Calculated properties

## AcAlOsO6 (P312, no. 149)
r2SCAN meta-GGA results
NN Al–O separation: 1.90 Å
NN Os–O separation: 1.92 Å
NN Ac–O separation: 2.53 Å

## Cu3Te2S (Cmcm, no. 63)
r2SCAN meta-GGA results
NN Cu–S separation: 2.27 Å
NN Cu–Te separation: 2.52 Å

## La3Pt4As2 (C2/m, no. 12)
r2SCAN meta-GGA results
NN Pt–As separation: 2.49 Å
NN La–Pt separation: 3.18 Å

## Ca3PtSi3 (C2/m)
r2SCAN meta-GGA results
first-neighbor distance r(Si–Si): 2.43 Å
NN Pt–Si separation: 2.49 Å
NN Ca–Si separation: 3.02 Å

## Ru2FeSi (P4/mmm, no. 123)
r2SCAN meta-GGA results
NN Ru–Si separation: 2.51 Å
NN Ru–Fe separation: 2.59 Å

## HfZr3Ni2 (P4mm)
r2SCAN meta-GGA results
NN Hf–Ni separation: 2.74 Å
NN Zr–Ni separation: 2.78 Å

## Sr6Ca2CuCo7O24 (P1, no. 1)
r²SCAN+U results
NN Co–O separation: 1.78 Å
NN Cu–O separation: 1.96 Å
NN Ca–O separation: 2.41 Å
NN Sr–O separation: 2.50 Å

## C6H4N3NaO3S (P2_1/c, no. 14)
r²SCAN+rVV10 results
NN C–H separation: 1.08 Å
first-neighbor distance r(N–N): 1.13 Å
first-neighbor distance r(C–C): 1.38 Å
NN O–S separation: 1.46 Å
NN Na–O separation: 2.26 Å

## Ta3Mn4Ga (P4/mmm, no. 123)
r2SCAN meta-GGA results
NN Ta–Mn separation: 2.63 Å
NN Mn–Ga separation: 2.64 Å

## Rb2CaCdAs2 (P-4m2, no. 115)
r²SCAN+rVV10 results
NN Ca–As separation: 2.87 Å
NN Cd–As separation: 2.87 Å
NN Rb–As separation: 3.59 Å

## MgBr6 (P-1, no. 2)
r²SCAN+rVV10 results
first-neighbor distance r(Br–Br): 2.39 Å
NN Mg–Br separation: 2.63 Å

## Sc4InN2S (P-6m2)
r2SCAN meta-GGA results
NN Sc–N separation: 2.25 Å
NN Sc–S separation: 2.60 Å
NN Sc–In separation: 3.13 Å

## CsPuO4 (P2_1/c, no. 14)
r2SCAN meta-GGA results
NN Pu–O separation: 1.81 Å
NN Cs–O separation: 3.03 Å

## Sr3Cu4Al4 (I-43m, no. 217)
r2SCAN meta-GGA results
NN Cu–Al separation: 2.47 Å
NN Sr–Cu separation: 3.20 Å

## Pd7Sn (Fm-3m)
r2SCAN meta-GGA results
first-neighbor distance r(Pd–Pd): 2.80 Å
NN Pd–Sn separation: 2.80 Å

## C28H28Br2N2O12 (P-1, no. 2)
r²SCAN+rVV10 results
NN H–O separation: 0.98 Å
NN H–N separation: 1.04 Å
NN C–H separation: 1.08 Å
NN C–O separation: 1.22 Å
first-neighbor distance r(C–C): 1.35 Å
NN C–Br separation: 1.90 Å